{"formula": "zinc-blende BeSe", "sg": "F-43m", "case": "+4.5% shear strain between [001] and [110]", "experiment": "unstrained BeSe (F-43m): band gap = 4.0 eV", "xc": "LDA", "computed band gap [eV]": 2.32}
{"formula": "ZnCdSn3O8", "sg": "Cm", "case": "uniaxial [010] strain of +0.5%", "xc": "HSE", "computed band gap [eV]": 2.98}
{"formula": "LaCu2Zn2", "sg": "I4/mmm", "case": "(110) plane strained biaxially by +1%", "xc": "GGA-PBEsol", "computed band gap [eV]": 0.00}
{"formula": "WAlS4", "sg": "Cmmm", "case": "[100], [001] shear strain component = +5.4%", "xc": "HSE", "computed band gap [eV]": 0.00}
{"formula": "InAl3AsP3", "sg": "Amm2", "xc": "MGGAC", "computed band gap [eV]": 1.64}
{"formula": "rhombohedral antimony", "sg": "R-3m", "case": "+3% equibiaxial strain in (10-10), other strain components zero", "experiment": "unstrained Sb (amorphous): band gap = 0.1 eV", "xc": "r²SCAN", "computed band gap [eV]": 0.00}
{"formula": "Cs3RbTe2", "sg": "P-4m2", "case": "(001) plane strained biaxially by +0.75%", "xc": "HSE", "computed band gap [eV]": 2.50}
{"formula": "BiSbIn2O6", "sg": "Pmn21", "case": "uniaxial [001] strain of +2%", "xc": "DD-RSH-CAM+SOC", "computed band gap [eV]": 3.44}
{"formula": "SrSb2", "sg": "P21/m", "xc": "HISS", "remark": "doubtful", "computed band gap [eV]": 0.61}
{"formula": "Ga2S2Se", "sg": "Cc", "xc": "HISS+SOC", "computed band gap [eV]": 3.41}
{"formula": "AsAlNP", "sg": "P2221", "xc": "r²SCAN+rVV10", "computed band gap [eV]": 0.00}
{"formula": "NaK2Rb2F5", "sg": "C2/m", "xc": "rMS-RPBEl", "computed band gap [eV]": 6.80}
{"formula": "Ga3AlPAs3", "sg": "R3m", "xc": "r²SCAN+rVV10", "computed band gap [eV]": 1.51}
{"formula": "Ti2TaNi", "sg": "P4/mmm", "case": "at the lattice parameters of Ti2MoNi", "xc": "HSE", "computed band gap [eV]": 0.00}
{"formula": "LiVI3", "sg": "P63/mmc", "xc": "B3LYP", "remark": "not the ground state", "computed band gap [eV]": 3.02}
{"formula": "cubic indium(III) oxide", "case": "(111) plane strained biaxially by +1.5%", "experiment": "unstrained In2O3 (cubic bixbyite, Ia-3): band gap = 2.9 eV (indirect)", "xc": "DD-r²SCANH", "computed band gap [eV]": 3.37}
{"formula": "Ta2CrFe", "sg": "Fm-3m", "xc": "HSE", "computed band gap [eV]": 0.00}
{"formula": "B4PAs2Sb", "sg": "R3m", "case": "+1% biaxial strain in the (11-20) plane", "xc": "HSE", "computed band gap [eV]": 1.04}
{"formula": "YLuV2Se8", "sg": "I-4", "case": "(001) plane strained biaxially by -0.75%", "xc": "HSE", "computed band gap [eV]": 0.87}
{"formula": "Hf2ZrPb3", "sg": "Cmmm", "xc": "r²SCAN+rVV10", "computed band gap [eV]": 0.00}
{"formula": "β-molybdenum disilicide", "xc": "LDA", "computed band gap [eV]": 0.00}
{"formula": "InGa3Al4N8", "sg": "P3m1", "xc": "mTASK", "computed band gap [eV]": 2.32}
{"formula": "cesium azide", "sg": "R-3m", "xc": "LDA", "computed band gap [eV]": 3.73}
{"formula": "Li2Be2PBi", "sg": "P4mm", "xc": "HSE", "computed band gap [eV]": 0.89}
{"formula": "Ti4AuAsC2", "sg": "P-6m2", "case": "at the lattice parameters of Ti4AuAsN2", "xc": "HSE", "computed band gap [eV]": 0.00}
{"formula": "SiGe", "sg": "P3m1", "case": "+1.5% biaxial strain in the (0001) plane", "experiment": "Si0.5Ge0.5 (alloy, amorphous): optical gap = 1.43 eV (film, hydrogenated a-Si,Ge:H, about 50 at.% Ge, magnetron sputtered, Tauc plot)", "xc": "r²SCAN", "computed band gap [eV]": 0.70}
{"formula": "ZrCdNAs", "sg": "R-3m", "xc": "HSE", "computed band gap [eV]": 0.00}
{"formula": "KRbLaYTe4", "sg": "P2/m", "case": "(001) plane strained biaxially by -1.6%", "xc": "SOGGA", "computed band gap [eV]": 1.11}
{"formula": "Cu2ScAlSe4", "sg": "I-42m", "case": "(001) plane strained biaxially by +1.5%", "xc": "r²SCAN", "computed band gap [eV]": 1.33}
{"formula": "thallium(I) fluoride", "sg": "P4/nmm", "case": "pressurized to 1.5 GPa", "xc": "DD-PBE0+SOC", "computed band gap [eV]": 3.69}
{"formula": "zinc-blende BeS", "sg": "F-43m", "case": "at 1.5 GPa", "experiment": "BeS (F-43m) at ambient pressure: band gap = 5.5 eV", "xc": "HSE", "computed band gap [eV]": 4.12}
{"formula": "RbCo2P2", "sg": "I4/mmm", "case": "on the lattice of CsCo2P2", "xc": "r²SCAN", "computed band gap [eV]": 0.00}